Computed values

* gaseous SiHCl, name: chlorosilylene: binary-encounter-Bethe (BEB) theory on Hartree-Fock orbitals with an ωB97M-V threshold (remark: not checked against measurements) electron energy at the peak of the ionization cross section 60 eV
* gas-phase reaction BiH2Br → BiH + HBr: ωB97M(2)//PBE0-D3(BJ) (remark: not checked against measurements; spin-orbit coupling is treated only roughly) reaction enthalpy at 298 K 92.3 kJ/mol
* Se at the Σ9 symmetric tilt grain boundary with [11̄0] tilt axis and (221) habit plane in fcc Cu, one solute atom per 0.77 nm²: DFT (PBEsol) (remark: only its sign in r2SCAN was checked against measurements) Rice-Wang change in the work of separation per solute atom (negative if embrittling) (solute at its most stable site on either fracture surface) -1.87 eV
* the aqueous cleavage of the Ge-O bond of GeCl3-OGeH3 (a cluster model of GeO2) by water, 3 further explicit waters, in pure water, associative path: PBE0-D3(BJ)/SMD//B3LYP-D4 (remark: this method missed its lab check; the vibrations don't confirm a saddle) Gibbs energy of the first transition state relative to the separated reactants (Ge-O forms, 25 °C) 38.9 kJ/mol, Gibbs energy of the fourth transition state relative to the separated reactants (Ge-O breaks, 25 °C) 42.0 kJ/mol
* F on O's site in amorphous In-Ga-Zn oxide (In:Ga:Zn = 2:3:1), at an O site originally bonded to Ga at 1.86 Å, In at 2.05 Å, Ga at 2.23 Å, Fermi level at the conduction band minimum, against ½F2 and ½O2: HSE06 (relaxed in HSE06) (remark: a learned potential made the glass; not checked against measurements; one site in one model; may include the glass's own relaxation) formation energy (charge +1) -0.50 eV, formation energy (charge -1) -0.36 eV
* non-crystalline In–Ga–Zn oxide with [In]:[Ga]:[Zn] = 1:4:1, O atom (bonded to 1 In and 2 Ga; 3.01 Å from the defect) at an O vacancy holding one H (charge -1; as H on metal; the missing O was bonded to 1 In and 2 Ga; nearest metals Ga at 1.4 Å, In at 1.9 Å, Ga at 2.1 Å, In at 3.4 Å and Ga at 3.5 Å): HSE06 on r2SCAN geometries (remark: such values missed their lab check; a learned potential made the glass; metals trap two of the electrons, and in HSE06 such forms are almost never as stable as charge +1) quadrupole coupling C_Q of ¹⁷O 4.47 MHz
* solid-to-gas transition of CrO₂F₂, layered structure, space group P21/c, 4 formula units per primitive cell: PBE0-D4//rev-vdW-DF2 (remark: the same calculation in rev-vdW-DF2 missed its lab check on differences between like compounds; the volume may be wrong, to judge by measurements; the crystal's bond lengths may be wrong, to judge by measurements) static sublimation energy (no vibrations) 36.3 kJ/mol, sublimation enthalpy at 298 K 31.3 kJ/mol, D4 dispersion part of the static sublimation energy 46.5 kJ/mol
* gas-phase reaction SiH2I2 + H2O → SiHI2(OH) + H2: ωB97M(2)//PBE0-D3(BJ) (remark: not checked against measurements; the barrier from the reactants' complex may be much higher) activation enthalpy at 298 K (one step, from separated reactants) 141.1 kJ/mol
* nitrided SiO2 on Si(001), Si atom (bonded to 3 O at 1.55 to 1.56 Å; 0.0 Å from the defect's centre; 5.6 Å into the amorphous SiO2 from the interface) at a Si dangling bond (backed by three O) (charge +1; 5.6 Å into the amorphous SiO2 from the interface) in a stack: hybrid DFT (HSE06) (remark: one small model of the interface) intrinsic-atomic-orbital (IAO) charge of Si (ground state) 1.91 e
* amorphous Ga-Zn-O with Ga:Zn = 1:2, O atom (bonded to 1 Ga and 2 Zn; 3.37 Å from the defect) at interstitial H (charge -1; as a hydroxyl; nearest metals Ga at 2.4 Å, Zn at 2.5 Å, Zn at 2.5 Å, Zn at 2.6 Å and Zn at 3.0 Å): DFT (r2SCAN) (remark: not checked against measurements; a learned potential made the glass; it may ionize in a larger cell; metals trap two of the electrons, and in HSE06 such forms are almost never as stable as charge +1; without the cell's charged background, about 0.2 eV higher per unit of positive charge; with the core hole its sign may differ) initial-state O 1s binding-energy shift (relative to its element's mean in the defect-free film) -0.45 eV, initial-state O 1s binding-energy shift (relative to the same atom without the defect) 0.08 eV
* an O vacancy near the interface of SiO2 on 4H-SiC(11-20), 4.4 Å into the amorphous SiO2 from interface 1, at a site bonded to 2 Si: TASK (remark: one site in one model; shallow levels aren't counted) stable charge across the gap of 4H-SiC 0.00 e
* gas-phase reaction GeMe3(SiMe3) → GeMe3 + SiMe3: PBE0-D3(BJ) Ge-Si distance to the leaving ligand in the reactant 2.382 Å, total Wiberg-Mayer bond order to the leaving ligand 0.90, relaxed force constant of the bond that breaks 157 N/m, Bader charge on the leaving ligand in the reactant 0.18 e, electronic dissociation energy to unrelaxed fragments 313 kJ/mol
* unsupported (110) thin film of fluorite-structured CeO₂ (Fm-3m) with 8 cation layers, with 4 HF taken up on each face per 42 Å² cell: r2SCAN+rVV10 (remark: not checked against measurements) mean bond length of F bound to 1 cation (at the surface) 2.13 Å, mean Bader charge of F bound to 1 cation (at the surface) -0.70 e, mean bond length of F bound to 3 cations (at the surface) 2.42 Å, mean Bader charge of F bound to 3 cations (at the surface) -0.76 e, mean bond length of O bound to 3 cations (at the surface) 2.24 Å, mean Bader charge of O bound to 3 cations (at the surface) -1.12 e
* gaseous Mg(OAc)2, name: bis(acetato)magnesium: r2SCAN-D4//ωB97X-D3(BJ) (remark: not checked against measurements) vertical ionization energy 9.83 eV, adiabatic ionization energy (the cation is rearranged) 9.72 eV
* a-Mo₈₀O₂₀, melt-quenched: DFT (PBEsol) (remark: a learned potential made the glass) density of states at the Fermi level 0.68 states/(eV atom)
* solid-to-gas transition of WOCl₄, chain structure, space group I4, 1 formula unit per primitive cell: r2SCAN+rVV10//rev-vdW-DF2 (remark: the same calculation in rev-vdW-DF2 missed its lab check on differences between like compounds) static sublimation energy (no vibrations) 110.2 kJ/mol, sublimation enthalpy at 298 K 105.5 kJ/mol
* gaseous SnH2Ph, name: dihydrido(phenyl)tin: binary-encounter-Bethe (BEB) theory on Hartree-Fock orbitals with an ωB97M-V threshold (remark: not checked against measurements) peak total electron-impact ionization cross section 17.2 Å², electron energy at the peak of the ionization cross section 68 eV
* bare Mo(110), tetrakis(dimethylamido)molybdenum adsorbed on a full inhibitor layer of aniline (bound by aniline → C6H6N* + ½ H2; 2.6 per nm²), 1.54 nm² cell, gas at 10 Pa: transition-state theory on rev-vdW-DF2//r2SCAN+rVV10 (remark: not checked against measurements; with estimated vibrations) log10 of the equilibrium fractional coverage by the intact molecule, ignoring reactions (250 °C) -9.2
* O vacancy near the amorphous Al₂O₃/amorphous In₃GaZn₂O₈ interface, 2.1 Å into the amorphous Al2O3 from interface 2, total charge +2, reaction: H in the O vacancy + H on a nearby anion → the vacancy + H2: r2SCAN + harmonic transition-state theory (remark: one path at one site in one model; the reactants have a lower arrangement; only H's modes are counted; no tunnelling; not checked against measurements) kinetic isotope effect on the forward rate, hydrogen over deuterium (at 125 °C) 2.2, kinetic isotope effect on the forward rate, hydrogen over deuterium (at 400 °C) 1.8
* OH/Si(100)-p(2×2), clean surface with buckled dimers, coverage 0.85 per nm², intact: r2SCAN+rVV10 shortest bond from adsorbate O to surface Si 1.65 Å, largest change in O-H bond length on adsorption -0.011 Å
* aqueous [Al(OH)(H₂O)₅]²⁺ ion, octahedral, singlet: B3LYP-D4/C-PCM with no outer waters highest harmonic wavenumber 3847 cm-1
* pristine Co(0001), surface Co atom (bonded to 9 Co, and to 2 C and O of the adsorbate; 0.1 Å above the adsorbate-free surface's top heavy atom) beside intact adsorbed acetylacetone (enol), coverage 1.19 per nm²: r2SCAN+rVV10 shortest bond length Co-Co 2.42 Å, longest bond length Co-Co 2.56 Å, shortest bond length Co-C (to the adsorbate) 1.97 Å, longest bond length Co-C (to the adsorbate) 2.31 Å, bond length Co-O (to the adsorbate) 2.23 Å
* clean m-HfO₂(1̄11), C atom (bonded to H, 2 C and Hf; one of 5 alike) of intact adsorbed HfCp(NMe2)3, coverage 0.76 per nm²: PBEsol ΔSCF on r2SCAN+rVV10 geometries (remark: its lab check passed, but had no case like this) core-level C 1s binding energy (from the vacuum level of the adsorbate-free surface, calibrated to one measured line) 289.82 eV
* (110) facet of CoAl, Al/Co-terminated, with adsorbed N(CH₃)₃, 0.91 nm² cell: r2SCAN+rVV10//rev-vdW-DF2 (remark: not checked against measurements; the slab's lower magnetic state isn't used) mean adsorption energy per adsorbate (negative if bound) (1.1 per nm²) -0.97 eV, mean adsorption energy per adsorbate (negative if bound) (2.2 per nm²) -0.84 eV
* F diffusion along the symmetrical [11̄0] tilt boundary (Σ = 3, (111) boundary plane) in body-centred cubic W: DFT (PBEsol) (remark: the same calculation in r2SCAN missed its lab check) activation energy including any defect formation (along [1-10]) 0.66 eV, activation energy including any defect formation (along [11-2]) 0.66 eV, activation energy in the easiest direction minus the bulk's -0.38 eV, activation energy in the easiest direction minus the bulk's, plus the segregation energy -3.17 eV
* Σ5 (110)_1/(71̄0)_2 ATGB (rotation axis [001]) in FCC Rh: DFT (PBEsol) (remark: not checked against measurements) work of separation 4.26 J/m²
* aqueous cleavage of the Si-F bond of Si(OSiH3)2(OH)-F (a cluster model of fluorinated SiO2) by OH⁻, 3 further explicit waters, etchant at 1 mol/L, associative path: r2SCAN-D4/SMD//B3LYP-D4 (remark: this method missed its lab check) Gibbs energy barrier at 25 °C (largest rise from the reactants or any minimum reached first) 57.0 kJ/mol, log10 of the Eyring rate per bond in s⁻¹ (25 °C, 1 mol/L of etchant) 2.8
* an isolated pair of neutral Be and Te atoms, lowest electronic state found, relative to the separate atoms: scalar-relativistic ωB97M-V (remark: not checked against measurements) interaction energy (0.9 Å apart) 67.85 eV, interaction energy (1 Å apart) 45.03 eV, interaction energy (1.1 Å apart) 30.27 eV, interaction energy (1.2 Å apart) 20.13 eV, interaction energy (1.3 Å apart) 12.88 eV, interaction energy (1.4 Å apart) 7.658 eV
* pristine Ir(111), F atom (bonded to Ti, and to Ir of the surface; one of 2 alike) of intact adsorbed TiF4, coverage 0.98 per nm²: r2SCAN ΔSCF on r2SCAN+rVV10 geometries (remark: not checked against measurements) core-level F 1s binding-energy shift (relative to F bonded to Ti in gaseous TiF4, after adding the adsorbate-free surface's work function) -3.87 eV, initial-state part of the F 1s shift (relative to F bonded to Ti in gaseous TiF4, after adding the adsorbate-free surface's work function) -0.75 eV, final-state (screening) part of the F 1s shift (relative to F bonded to Ti in gaseous TiF4, after adding the adsorbate-free surface's work function) -3.12 eV
* NH₂/OH/NH-terminated amorphous Si₂N₂O (1.7, 3.4 and 3.4 groups/nm², respectively), reaction O-H* + Ru(EtCp)2 → O-Ru(EtCp)* + EtCpH (Ru(EtCp)2 = bis(ethylcyclopentadienyl)ruthenium), 1.18 nm² cell, gas at 10 Pa: transition-state theory on ωB97M-V//r2SCAN+rVV10 (remark: r2SCAN+rVV10 missed its lab check on sticking probabilities; its edge-sharing tetrahedra may be unusually reactive; one patch of a glass that a learned potential made; the slab has a lower form) log10 of the rate constant of the reaction from the adsorbed state in s⁻¹ (250 °C) -11.1
* amorphous In-Ga-O with In:Ga = 1:5, O atom (bonded to 3 Ga at 1.88 to 1.96 Å), defect-free, quenched sample 1: LAK on r2SCAN geometries (remark: such values missed their lab check; a learned potential made the glass) quadrupole coupling C_Q of ¹⁷O -2.77 MHz
* [CuF₃]²⁻(aq), distorted T-shaped, singlet: B3LYP-D4/C-PCM with no outer waters zero-point energy 8.4 kJ/mol, harmonic wavenumber of the symmetric stretch of the bonds to Cu 377 cm-1, coordination number of Cu 3